DFT results

B1 YS(001) surface, t<sub>film</sub> = 11.1 Å
functional: r2SCAN+rVV10
work function: 2.38 eV

Bi<sub>2</sub>Sb<sub>2</sub>SeTe<sub>5</sub>, substitutional I on the Te site (ITe) (next to 1 Bi and 2 Sb) in a sheet, with 10% iodine
functional: DFT (LDA)
remark: doubtful
work function: 4.31 eV

trigonal HfSeTe (P3m1), 2D form, 2 ML
functional: MS2
remark: doubtful
work function: 4.88 eV

Mn2RuGe (Ama2), (100) surface, 4.1 Å film
functional: DFT (PBEsol)
work function: 4.70 eV